Calculated properties

Re/Al(111) (single adatom); r2SCAN+rVV10 (remark: this method missed its lab check on metal adatoms; functionals disagree on its spin; one such structure, met by chance); E_ads relative to the isolated atom, incorporated or surface-restructured configuration -7.177 eV